Calculated properties

When Au₉Mg₂ [C2/m] is calculated with r²SCAN, the density of states at the Fermi level with spin-orbit coupling is 0.26 per eV per atom.

We ran r2SCAN+rVV10 on PaTl₅S₄ [C2/m] and found that its density of states at the Fermi level with spin-orbit coupling is 0.31 per eV per atom.

When Pt₂YO₆ [P3̄1m] is calculated with r²SCAN, the density of states at the Fermi level with spin-orbit coupling is 0.82 per eV per atom and the atomisation energy per atom including spin-orbit effects is 5.01 eV/atom.

We ran r2SCAN+rVV10 on Bi₄I [C2/m] and found that its density of states at the Fermi level with spin-orbit coupling is 0.32 per eV per atom.

We ran r2SCAN+rVV10 on PtCaSr₃ [C2/c] and found that its density of states at the Fermi level with spin-orbit coupling is 0.56 per eV per atom.

When PdIrY₂Si₄ [Amm2] is calculated with r²SCAN, the density of states at the Fermi level with spin-orbit coupling is 0.32 per eV per atom.

When Ta2VMo [Fm-3m] is calculated with r²SCAN, the density of states at the Fermi level with spin-orbit coupling is 0.76 per eV per atom.

We ran r²SCAN on PtBa₃Ge₃ [C2/m] and found that its density of states at the Fermi level with spin-orbit coupling is 0.35 per eV per atom.

When Fe₂HfP₂ [P2₁/m] is calculated with r²SCAN, the density of states at the Fermi level with spin-orbit coupling is 0.41 per eV per atom and the atomisation energy per atom including spin-orbit effects is 5.07 eV/atom.

We ran r²SCAN on AlFePu [C2/m] and found that its density of states at the Fermi level with spin-orbit coupling is 0.79 per eV per atom.

When UAgK₂Se₄ [P2/m] is calculated with r2SCAN+rVV10, the density of states at the Fermi level with spin-orbit coupling is 0.30 per eV per atom.

We ran r²SCAN on Ba5Au3 [P63/mcm] and found that its density of states at the Fermi level with spin-orbit coupling is 0.78 per eV per atom.

We ran r²SCAN on Bi₂RuTi₆ [P6̄2m] and found that its density of states at the Fermi level with spin-orbit coupling is 0.71 per eV per atom.

When Al₂AuSc [P4/mmm] is calculated with r²SCAN, the density of states at the Fermi level with spin-orbit coupling is 0.34 per eV per atom.

When V₂Ta₂TiB₆ [Cmmm] is calculated with r²SCAN, the density of states at the Fermi level with spin-orbit coupling is 0.24 per eV per atom and the atomisation energy per atom including spin-orbit effects is 6.93 eV/atom.

When In₄PdIrY₂ [Amm2] is calculated with r²SCAN, the density of states at the Fermi level with spin-orbit coupling is 0.51 per eV per atom.

When BaPt2SbAs [P21/m] is calculated with r²SCAN, the density of states at the Fermi level with spin-orbit coupling is 0.49 per eV per atom.

We ran r²SCAN on half-Heusler MnCoTe and found that its density of states at the Fermi level with spin-orbit coupling is 0.42 per eV per atom.

When Ir₃Ti₂Ca [P4/mmm] is calculated with r²SCAN, the density of states at the Fermi level with spin-orbit coupling is 0.50 per eV per atom and the atomisation energy per atom including spin-orbit effects is 5.89 eV/atom.

When UAgNa₂Se₄ [P2/m] is calculated with r2SCAN+rVV10, the density of states at the Fermi level with spin-orbit coupling is 0.42 per eV per atom.

We ran r²SCAN on Pt₆ZrHf [P6₃/mmc] and found that its density of states at the Fermi level with spin-orbit coupling is 0.10 per eV per atom and its atomisation energy per atom including spin-orbit effects is 6.41 eV/atom.

We ran r²SCAN on Au₃Pd₂La₂ [C2/m] and found that its density of states at the Fermi level with spin-orbit coupling is 0.39 per eV per atom.

We ran r²SCAN on Ir₃RhSr₂As₄ [P4̄m2] and found that its density of states at the Fermi level with spin-orbit coupling is 0.43 per eV per atom.

When TaRu5Si4 [P4/mmm] is calculated with r²SCAN, the density of states at the Fermi level with spin-orbit coupling is 0.35 per eV per atom and the atomisation energy per atom including spin-orbit effects is 6.28 eV/atom.